Calculated properties

At the r²SCAN with a full core hole level, an O atom (neighbours Ga at 1.84 Å (which has 4 O), Zn at 1.94 Å (4 O), In at 2.08 Å (5 O); 3.29 Å from the defect) at an O vacancy (charge 0; the missing O was bonded to 1 In, 1 Ga and 1 Zn; nearest metals Zn at 1.6 Å, Ga at 1.8 Å, In at 2.5 Å, Zn at 2.6 Å and In at 3.1 Å) in a-InGaZnO4 (low density, 5.24 g/cc) (remark: such values missed their lab check; a learned potential made the glass) shows an O K-edge onset energy relative to that of the same atom in the defect-free cell of -0.31 eV and a centre-of-gravity shift of the O K-edge absorption spectrum with respect to the same atom in the defect-free cell of 0.16 eV.
According to r²SCAN with a full core hole, an O atom (of a hydroxyl; neighbours In at 2.21 Å (which has 6 O), In at 2.32 Å (6 O), In at 2.34 Å (5 O); H at 0.993 Å; 0.99 Å from the defect) at interstitial H (charge +1; as a hydroxyl; nearest metals In at 2.5 Å, Ga at 2.7 Å, In at 2.7 Å, In at 2.9 Å and Ga at 2.9 Å) in amorphous In-Ga-Zn-O (In:Ga:Zn = 2:1:2) (remark: such values missed their lab check; a learned potential made the glass) has an O K-edge onset energy relative to that of the same atom in the defect-free cell of 1.54 eV and a centre-of-gravity shift of the O K-edge absorption spectrum with respect to the same atom in the defect-free cell of 1.06 eV.